Calculated properties

formula; space group; case; functional; remark; result
amorphous InGaZnO4 (cooled at 270 K/ps); -; "Zn atom (bonded to 5 O; 3.64 Å from the defect) at interstitial H (charge -1; as H on metal; nearest metals Zn at 1.7 Å, In at 1.8 Å, Ga at 2.5 Å, Zn at 3.3 Å and Zn at 3.3 Å)"; DFT-r2SCAN; "such values missed their lab check; a learned potential made the glass; usually not the lowest form at this charge; the sign means little, as η is near 1"; "quadrupole coupling C_Q of ⁶⁷Zn 6.5 MHz; field-gradient asymmetry η 0.96"
the reaction CH3CCHCCH3* → CH3CCHCCH2* + H* on Al/Sc-terminated Al3Sc(111); -; -; optB88-vdW//rev-vdW-DF2; the same calculation in rev-vdW-DF2 missed its lab check; activation barrier from the adsorbed reactant 0.95 eV
amorphous SiO2 with 4.1 OH per nm²; -; SiH3(NSi2H6) adsorbed, 1.45 nm² cell; transition-state theory on HSE06-D3(BJ)//r2SCAN+rVV10; "not checked against measurements; one patch of a glass that a learned potential made; the slab has a lower form"; "Arrhenius activation energy of molecular desorption (250 °C) 0.80 eV; log10 of the rate constant of molecular desorption in s⁻¹ (150 °C) 7.8; log10 of the rate constant of molecular desorption in s⁻¹ (250 °C) 9.7; log10 of the rate constant of molecular desorption in s⁻¹ (350 °C) 10.9; log10 of the rate constant of molecular desorption in s⁻¹ (450 °C) 11.7"
hexafluoroacetylacetone (enol) adsorbed on bare Ru(0001); -; adsorbed as the whole molecule, 0.99 per square nanometre; rev-vdW-DF2; the same calculation in r2SCAN+rVV10 missed its lab check; adsorption energy (negative if bound) -2.28 eV
Ga₂O₃ (amorphous); -; "O atom (neighbours Ga at 1.87 Å (which has 4 O), Ga at 1.91 Å (4 O), Ga at 1.93 Å (5 O); 2.3 Å from the defect) at an O vacancy (charge +2; the missing O was bonded to 3 Ga; nearest metals Ga at 2.0 Å, Ga at 2.1 Å, Ga at 2.7 Å, Ga at 3.0 Å and Ga at 3.0 Å), broadening = 1 eV, energy calibrated to expt. ZnO peak"; r2SCAN with half a core hole; "such values missed their lab check; a learned potential made the glass"; "onset of the O K-edge absorption (where the cross-section reaches 0.25 Mb) 533.13 eV; centroid of the O K-edge absorption (over 528 to 548 eV) 539.14 eV; peak energy of the O K-edge absorption (1st of 3 peaks) 534.7 eV; peak energy of the O K-edge absorption (2nd of 3 peaks) 537.2 eV; peak energy of the O K-edge absorption (3rd of 3 peaks) 543.4 eV"
CaPd3O4; Pm-3n; r2SCAN structure; LAK; it has a gap, or nearly one, in some functional, so may be no metal; product ρλ of resistivity and mean free path (constant mean free path) 133 ×10⁻¹⁶ Ω m²
reaction [Ni(NH₃)₂(H₂O)₄]²⁺ + NH₃ ⇌ [Ni(NH₃)₃(H₂O)₃]²⁺ + H₂O in aqueous solution; -; -; PBE0-D3(BJ)/SMD//B3LYP-D4 with 12 explicit outer waters; "the same calculation in ωB97M-V/SMD missed its lab check; the method's mean absolute error on like measurements is 2.2 log units"; log10 of the binding constant at 25 °C 3.4
the aqueous cleavage of the Si-Ge bond of SiHF2-GeH3 (a cluster model of SiGe) by OH⁻; -; 3 further explicit waters, etchant at 1 mol/L, an alternative to the lowest path found, associative path; ωB97M-V/C-PCM//B3LYP-D4; "this method missed its lab check; rough, as a constrained structure stands in for a saddle; ωB97M-V's barriers for Ge and SiGe are far above those from measured etch rates"; Gibbs energy barrier at 25 °C (largest rise from the reactants or any minimum reached first) 46.1 kJ/mol
amorphous In-Ga-Zn-O (In:Ga:Zn = 4:2:3); -; "H atom (neighbours Ga at 1.58 Å (which has 3 O), In at 2.41 Å (5 O); nearest O at 2.64 and 2.73 Å) at an O vacancy holding one H (charge +1; as H on metal; the missing O was bonded to 1 In, 1 Ga and 1 Zn; nearest metals Ga at 2.0 Å, Zn at 2.0 Å, In at 2.2 Å, In at 3.2 Å and In at 3.3 Å)"; LAK on r2SCAN geometries; "such values missed their lab check, which had only other elements; a learned potential made the glass; includes a lasting rearrangement of the glass"; "quadrupole coupling C_Q of ²H 0.075 MHz; field-gradient asymmetry η 0.08"
adsorbate-free rutile-type SnO₂(110); -; reaction Sn* + 4 HCOOH(g) → Sn vacancy holding 4 H + Sn(HCOO)4(g) at a top Sn atom (originally bonded to 5 O), 1.29 nm² slab cell; RPBE//r2SCAN+rVV10; "r2SCAN+rVV10 missed its lab check on which materials etch; sensitive to the slab's thickness; the last uptake includes an O atom's return to its site"; overall reaction energy per atom removed -1.21 eV
hydroxylated m-ZrO₂(-111) surface (4.5 bridging OH/nm²); -; "reaction O-[C4H12NSi]* + Hf(NMe2)4 → O-Hf(NMe2)3* + [C4H12NSi]NMe2* (Hf(NMe2)4 = tetrakis(dimethylamido)hafnium) at a full inhibitor layer of bis(dimethylamino)dimethylsilane (bound by SiMe2(NMe2)2 + H* → SiC4H12N* + C2H7N; 2.3 per nm²), at a gas pressure of 10 Pa, in a 1.33 nm² simulation cell"; transition-state theory on HSE06-D3(BJ)//r2SCAN+rVV10; "not checked against measurements; from a constrained structure, not a true saddle; the final products' energy is unknown; the reference layer relaxed to a lower form; with estimated vibrations"; "log10 of the net rate per site in s⁻¹, ignoring competing reactions (150 °C) -49.5; log10 of the net rate per site in s⁻¹, ignoring competing reactions (250 °C) -41.6; log10 of the net rate per site in s⁻¹, ignoring competing reactions (350 °C) -36.2"
bond scission of adsorbed SiH(CH₃)₃ that gives Si(CH₃)₃* and H* on iridium (111); -; -; RPBE//rev-vdW-DF2; "the path may rise further; it probably has a faster way to split; only an estimate, as no saddle converged; the reactant is unbound in this method, so this means little"; activation barrier from the adsorbed reactant 0.10 eV
amorphous Si3N4 with 4.3 NH2 and 4.3 NH per nm²; -; reaction N-H* + AlCl3 → N-AlCl2* + HCl, 1.16 nm² cell; r2SCAN+rVV10; "this method missed its lab check on barriers; its edge-sharing tetrahedra may be unusually reactive; one patch of a glass that a learned potential made; the slab has a lower form"; "activation barrier (from the adsorbed state) 1.10 eV; transition-state energy (relative to the separated reactants) -1.43 eV"
4H-SiC; -; point defect Co_Si, h configuration on the Si sublattice, M(q = -1) = 4 μ_B, M(q = -2) = 3 μ_B; DFT-HSE06; "the spin is unsure; from an extrapolated curve; such barriers missed their lab check, and real ones can be far lower"; classical capture barrier from the configuration-coordinate curves (hole capture at charge -2) 2.47 eV
amorphous In-Ga-Zn-O (In:Ga:Zn = 2:1:1); -; "O atom (bonded to 2 Ga and 1 Zn; to 1 In, 2 Ga and 1 Zn without the defect; 2.69 Å from the defect) at an O vacancy (charge +2; the missing O was bonded to 2 Ga and 1 Zn; nearest metals Zn at 2.0 Å, Ga at 2.2 Å, Ga at 2.3 Å, Ga at 2.5 Å and Ga at 3.3 Å)"; DFT-r2SCAN; "not checked against measurements; a learned potential made the glass; without the cell's charged background, about 0.2 eV higher per unit of positive charge; with the core hole its sign may differ"; "initial-state O 1s binding-energy shift (relative to its element's mean in the defect-free film) 1.00 eV; initial-state O 1s binding-energy shift (relative to the same atom without the defect) 0.39 eV"
alpha-Al2O3; R-3c; vacancy of Al, charge -1, spin 1, about C1 symmetry, nucleus: O with 4 Al at 1.85 to 2.08 Å, 2.3 Å from the atom with the most spin, mean of 2 alike; DFT-HSE06; -; net p spin on the atom (in its PAW sphere) 0.112 electrons
8-formula-unit perovskite SrTiO₃ cell containing 1 Sr in place of Ti and 1 vacant O site; -; lowest-energy configuration found, zero stress, space group P1, pseudocubic axes with a ≤ b ≤ c; DFT-PBEsol; not checked against measurements; "lattice constant a 3.903 Å; lattice constant b 3.958 Å; lattice constant c 3.990 Å; volume per formula unit 61.64 Å³; mean bond angle at the anions that join octahedra 162.3 degrees; largest deviation of a cell angle from 90° 0.3 degrees"
pristine Mo(110); -; "N atom (in C2H6N; bonded to 2 C, and to 2 Mo of the surface) of reacted Ta(NMe2)5 (split into C8H24N4Ta (on Mo) and C2H6N (on Mo)), coverage 0.89 × 10¹⁴ cm⁻²"; RPBE ΔSCF on r2SCAN+rVV10 geometries; "its lab check passed, but had no case like this; other products may be lower"; core-level N 1s binding energy (from the Fermi level, calibrated to one measured line) 398.53 eV
the gas-phase dissociative ionization e⁻ + WH2Cl4 → WH2Cl3⁺ + Cl + 2 e⁻; -; -; PBE0-D3(BJ)//ωB97X-D3(BJ); not checked against measurements; thermochemical threshold energy at 0 K 10.93 eV
halite-type AlN with chromium replacing 25% of the host cations; -; no applied stress, one SQS realization with cell contents Al₃₆Cr₁₂N₄₈; DFT-r2SCAN; "not checked against measurements; an electronic state is unsure"; lattice constant a 4.077 Å
wurtzite Al0.67Sc0.33N with Y on 8.33% of the cation sites; -; (0001) film at +3% biaxial strain, one quasi-random Al28Sc16Y4N48 cell; r2SCAN+rVV10; -; "density 3.556 g/cm³; effective polar phonon frequency (perpendicular to c) 556 cm-1; effective polar phonon frequency (along c) 401 cm-1"
bare Cu(111) surface; -; "(cyclopentadienyl)tris(dimethylamido)hafnium adsorbed on a full inhibitor layer of benzotriazole (bound by benzotriazole → C6H4N3* + ½ H2; 4.7 per nm²), at a gas pressure of 10 Pa, in a 1.48 nm² simulation cell"; transition-state theory on r2SCAN+rVV10; "not checked against measurements; with estimated vibrations"; log10 of the equilibrium fractional coverage by the intact molecule, ignoring reactions (250 °C) -9.9
electron attachment to an isolated BF(NH₂) molecule with dissociation into neutral BF and the NH₂⁻ anion; -; -; PBE0-D3(BJ)//ωB97X-D3(BJ); not checked against measurements; thermochemical threshold energy at 0 K 3.08 eV
gaseous Si(SiCl3)Cl; -; name: chloro(trichlorosilyl)silicon; r2SCAN-D4//ωB97X-D3(BJ); -; adiabatic ionization energy 8.25 eV
isolated Na⁰–Sr⁰ atom pair; -; energetically lowest electronic state obtained; scalar-relativistic r2SCAN; -; "highest occupied orbital energy (3 Å apart) -2.74 eV; highest occupied orbital energy (3.25 Å apart) -2.77 eV; highest occupied orbital energy (3.5 Å apart) -2.81 eV"
ScAl₇N₈; Cm; point defect P_Al, atomically ordered alloy, substitution at the 2a Wyckoff site, 4 neighbouring N atoms, average site–N distance 1.91 Å; DD-RSH-CAM; -; "distance from the P atom to its nearest neighbour, N (charge +2) 1.66 Å; displacement of the P atom from the lattice site (charge +2) 0.01 Å; distance from the P atom to its nearest neighbour, N (charge 0) 1.72 Å; displacement of the P atom from the lattice site (charge 0) 0.16 Å; distance from the P atom to its nearest neighbour, N (charge -1) 1.69 Å; displacement of the P atom from the lattice site (charge -1) 0.60 Å"
clean GaP(001)-(2×4) in the mixed-dimer model; -; "reaction PH3(g) → PH2* + H* (dissociative adsorption; PH2 goes to the Ga atom and H to the P atom) at the two atoms of one dimer (bare Ga and bare P), in-plane supercell area 2.36 nm²"; transition-state theory on rev-vdW-DF2//r2SCAN+rVV10; r2SCAN+rVV10 missed its lab check on barriers; "log10 of the rate of crossing the barrier in s⁻¹ (from the gas at 1 Torr, per free site, 400 °C) -0.1; log10 of the rate of crossing the barrier in s⁻¹ (from the gas at 1 Torr, per free site, 550 °C) 0.4; log10 of the rate of crossing the barrier in s⁻¹ (from the gas at 1 Torr, per free site, 700 °C) 0.9; log10 of the rate constant of crossing the barrier in s⁻¹ (from the adsorbed state, 400 °C) 6.1; log10 of the rate constant of crossing the barrier in s⁻¹ (from the adsorbed state, 550 °C) 7.3; log10 of the rate constant of crossing the barrier in s⁻¹ (from the adsorbed state, 700 °C) 8.1"
the reaction H2O* + Cl* → HCl* + OH* on Al-terminated θ-CuAl2(001); -; -; rev-vdW-DF2; not checked against measurements; reaction energy (each species adsorbed separately) 0.49 eV
MnP-type NiSi; Pnma; B migration by the interstitial mechanism, path: the lowest for long-range travel along one line; DFT-PBEsol; not checked against measurements; migration barrier 1.02 eV
the reaction Si2H6* → 2 SiH3* on Si-terminated C49-TiSi2(021) (axes a < c < b); -; -; RPBE//rev-vdW-DF2; "the path may rise further; only an estimate, as no saddle converged; further bonds break past the saddle; the reactant is unbound in this method, so this means little"; activation barrier from the adsorbed reactant 0.16 eV
bare TiN(100); -; "reaction RuO4 → RuO3* + O* at a full inhibitor layer of trimethoxy(propyl)silane (bound by Si(nPr)(OMe)3 → SiC5H13O2* + CH3O*; 1.7 per nm²), 1.78 nm² cell, gas at 10 Pa"; transition-state theory on rev-vdW-DF2//r2SCAN+rVV10; "not checked against measurements; an unconfirmed saddle; other bonds change too; with estimated vibrations"; "log10 of the net rate per site in s⁻¹, ignoring competing reactions (150 °C) 4.3; log10 of the net rate per site in s⁻¹, ignoring competing reactions (250 °C) 4.3; log10 of the net rate per site in s⁻¹, ignoring competing reactions (350 °C) 4.2"
Al(N(CH3)2)2Cl adsorbed on Al/Ir-terminated IrAl(110); -; -; r2SCAN+rVV10//rev-vdW-DF2; the same calculation in rev-vdW-DF2 missed its lab check on binding energies; "harmonic free energy of adsorption at 10 Pa (200 °C) -1.59 eV; harmonic free energy of adsorption at 10 Pa (300 °C) -1.27 eV; harmonic free energy of adsorption at 10 Pa (400 °C) -0.96 eV"